At the PBE+D3(BJ) level, PtSnS$_4$ [P3m1] (uniaxial [11$\bar{2}$0] strain of -1.6%) shows a mean strain normal to the load axis of 0.516 %.
According to DFT-PBEsol, Ni$_3$PdFe$_2$Mn$_2$ [P4mm] (uniaxial [001] strain of +0.75%) has a mean strain normal to the load axis of -0.345 %.
According to DFT-PBE, ordered ZnSe$_{0.5}$Te$_{0.5}$ [P$\bar{4}$m2] (uniaxial [110] strain of +1%) has a mean strain normal to the load axis of -0.352 %.
According to DFT-PBE, ordered AlP$_{0.5}$As$_{0.5}$ [R3m] (uniaxial [0001] strain of +1.5%) has a mean strain normal to the load axis of -0.281 %.
At the DFT-PBEsol level, Pd$_6$TaSc [P4/mmm] (uniaxial [001] strain of +1.5%) shows a mean strain normal to the load axis of -0.465 %.
At the DFT-PBE level, CdHgSTe [P3m1] (+1% uniaxial strain along [0001]) shows a mean strain normal to the load axis of -0.294 %.
At the DFT-PBE level, HfZr4N5 [R-3m] (+1.5% uniaxial strain along [0001]) shows a mean strain normal to the load axis of -0.440 %.
At the DFT-PBE level, ZrHf$_4$CN$_4$ [R3m] (uniaxial [1$\bar{1}$00] strain of +2.4%) shows a mean strain normal to the load axis of -0.623 %.
At the DFT-PBE level, Sn$_2$AuPd [P$\bar{3}$m1] (uniaxial [0001] strain of -1.5%) shows a mean strain normal to the load axis of 0.528 %.
According to DFT-PBEsol, SiO$_2$ [P6$_2$22] (uniaxial [1$\bar{1}$00] strain of +1.5%) has a mean strain normal to the load axis of -0.493 %.
According to DFT-PBEsol, AlBiSc$_2$O$_6$ [R3] (uniaxial [0001] strain of +2%) has a mean strain normal to the load axis of -0.520 %.
According to DFT-PBEsol, ilmenite-type MnGeO$_3$ [R$\bar{3}$] (uniaxial [0001] strain of -1%) has a mean strain normal to the load axis of 0.257 %.